Computed values

Compound; Symmetry; Case; Functional; Remark; Result
tetragonal ordered W₀.₅Mo₀.₅O₃; P4mm; -; LDA; -; theoretical gap between the highest occupied and lowest unoccupied levels 0.105 eV
trigonal ordered In₀.₂₅Ga₀.₇₅Te₀.₂₅Se₀.₇₅; P3m1; point defect Sn_In, 1/4 substitution; optB88-vdW; -; theoretical gap between the highest occupied and lowest unoccupied levels 0.000 eV
rhombohedral Zn₃TeO₆ (zinc orthotellurate); R3; point defect Fe_Zn (site 1 of 3), dopant: Fe, 8.33%; HSE06; -; "theoretical gap between the highest occupied and lowest unoccupied levels 0.415 eV; M_tot per cell 4 μB; highest spin magnetic moment among all atomic sites 3.457 μB"
LuF3; P-3c1; neutral Lu vacancy, 24-atom cell; PBE; -; theoretical gap between the highest occupied and lowest unoccupied levels 0.000 eV
ZrTiS4; P-3m1; neutral Zr vacancy, 24-atom cell; HSE06; doubtful: the moment doesn't fit the electron count, so bands are partly filled on this k-mesh; "theoretical gap between the highest occupied and lowest unoccupied levels 0.000 eV; M_tot per cell 2.5 μB; highest spin magnetic moment among all atomic sites 0.341 μB"
hexagonal ordered W₀.₅Mo₀.₅Te₂; P6̄m2; neutral point defect Te_W, cell size N_atoms = 24; PBE; -; theoretical gap between the highest occupied and lowest unoccupied levels 0.000 eV
rhombohedral ordered Si₀.₁₂₅Ge₀.₈₇₅; R3m; neutral point defect V_Ge (site 2 of 3), 32-atom simulation cell, +1.6% equibiaxial strain parallel to (111); PBEsol; -; theoretical gap between the highest occupied and lowest unoccupied levels 0.000 eV
wurtzite indium nitride; P6₃mc; neutral point defect Nᵢ, cell size N_atoms = 36; LDA; doubtful: the moment doesn't fit the electron count, so bands are partly filled on this k-mesh; theoretical gap between the highest occupied and lowest unoccupied levels 0.000 eV
monoclinic Ge₂Sb₂Te₅ (GST); Cm; neutral point defect V_Sb (site 2 of 2), cell size N_atoms = 36; PBEsol; -; theoretical gap between the highest occupied and lowest unoccupied levels 0.000 eV
SnGe7; P3m1; -; HSEsol; doubtful: the step to a band edge, which was taken from another method's bands, may not hold here; theoretical gap between the highest occupied and lowest unoccupied levels 0.000 eV
trigonal ordered In₀.₂₅Ga₀.₇₅N; P3m1; point defect Mn_Ga (site 2 of 3), dopant: Mn, 16.7%; PBE; -; theoretical gap between the highest occupied and lowest unoccupied levels 0.000 eV
trigonal tellurium; P3₁21; -; r²SCAN+D4; -; theoretical gap between the highest occupied and lowest unoccupied levels 0.127 eV
rhombohedral ordered Mg₀.₅Cd₀.₅SnO₃; R3; point defect In_Sn (site 2 of 2), dopant: In, 25%; r²SCAN; -; theoretical gap between the highest occupied and lowest unoccupied levels 0.000 eV
Ge3Si3N8; P-6; C substituting for N (next to 3 Ge), 1 in 16; HSE06; -; "theoretical gap between the highest occupied and lowest unoccupied levels 1.865 eV; M_tot per cell 1 μB; highest spin magnetic moment among all atomic sites 0.410 μB"
orthorhombic In₃AlAs₃Bi; Amm2; -; revPBE+D3(BJ); -; theoretical gap between the highest occupied and lowest unoccupied levels 0.140 eV
triclinic Se₂S₇; P1; point defect As_Se (site 2 of 2), dopant: As, 25%; HSE06@PBE; -; "theoretical gap between the highest occupied and lowest unoccupied levels 0.973 eV; M_tot per cell 1 μB; highest spin magnetic moment among all atomic sites 0.239 μB"
orthorhombic Ag₂O (silver oxide); Cmme; point defect Ni_Ag (site 1 of 2), +1.6% biaxial strain in the (110) plane, 1/16 doping; PBEsol; -; theoretical gap between the highest occupied and lowest unoccupied levels 0.000 eV
rhombohedral ordered AlP₀.₇₅As₀.₂₅; R3m; point defect Te_P (site 2 of 3), 1/12 substitution; HSEsol; -; theoretical gap between the highest occupied and lowest unoccupied levels 0.000 eV
orthorhombic ordered Sn₀.₂₅Ge₀.₇₅; Pmn2₁; -; PBEsol+D3; -; theoretical gap between the highest occupied and lowest unoccupied levels 0.000 eV
trigonal SiGe₁₁; P3m1; point defect Ga_Si, 1/4 substitution; PBE; -; theoretical gap between the highest occupied and lowest unoccupied levels 0.000 eV
ilmenite sodium bismuthate; R3̄; point defect Cd_Na, 1/6 substitution; PBEsol; -; theoretical gap between the highest occupied and lowest unoccupied levels 0.000 eV
trigonal SnGeSi₄; P3m1; point defect P_Si (next to 4 Si), 1/16 substitution; PBE; -; theoretical gap between the highest occupied and lowest unoccupied levels 0.000 eV
trigonal MgCd₂Zn₃O₆; P3m1; neutral point defect Mgᵢ, cell size N_atoms = 36; PBE+D4; -; theoretical gap between the highest occupied and lowest unoccupied levels 0.000 eV
trigonal Al₂NP; P3m1; point defect Sn_P, -2% biaxial strain in the (0001) plane (indexed on the ordered cell), 11.1% Sn doping; PBE; -; theoretical gap between the highest occupied and lowest unoccupied levels 0.000 eV